First-principles data

Q: What does r2SCAN meta-GGA give for the point defect V_Mo^0 in Ta3W4Mo2 (P-3m1) (36 atoms/cell)?
A: The average DOS within approximately ±0.4 eV of the Fermi level is 0.598 states/eV per atom.

Q: What does SOGGA11 give for Ca3Mg2AgTl6Al3 (F222)?
A: The average DOS within approximately ±0.4 eV of the Fermi level is 0.273 states/eV per atom.

Task: estimate the HSE06 hybrid DFT result for the point defect Se_Te in PdTe (R-3m) (1/14 substitution).
Answer: average DOS within approximately ±0.4 eV of the Fermi level 0.418 states/eV per atom

Q: What does HSE06 hybrid DFT give for the point defect Na_Cu in auricupride (AuCu3) (1/24 substitution)?
A: The average DOS within approximately ±0.4 eV of the Fermi level is 0.238 states/eV per atom.